tetragonal ordered Zr0.5Ti0.5Fe (P4/mmm) by r²SCAN => electrons per atom (filled shells, Zr 4d) 3.2, band centre from the Fermi level (filled shells, Zr 4d) -2.13 eV, electrons per atom (filled shells, Ti 3d) 2.9, band centre from the Fermi level (filled shells, Ti 3d) -1.77 eV, electrons per atom (filled shells, Fe 3d) 6.8, band centre from the Fermi level (filled shells, Fe 3d) -2.01 eV
hexagonal PuRuSb (P-62m) by r²SCAN => net magnetic moment 1.52 μB per atom
tetragonal Zn2SnS4 (I-42m) by r²SCAN => bulk modulus 42 GPa
monoclinic C13H24OS2 (P2_1) by r²SCAN+rVV10 => volume 8.2 Å³ per atom
Co3InSn5 (C2/m) by r²SCAN => sizes of spin moments (with spin-orbit coupling, Co) 0.85 μB, net spin moment (with spin-orbit coupling) 2.04 μB per formula unit
monoclinic AuRhTe4 (C2/m) by r²SCAN+rVV10 => calculated band gap 0.00 eV
hexagonal Mo2Fe3Si (P6_3/mmc) by r²SCAN => formation energy -0.18 eV per atom
orthorhombic Sr3H5At (Cmcm) by r²SCAN => mean electron effective mass 0.58 electron masses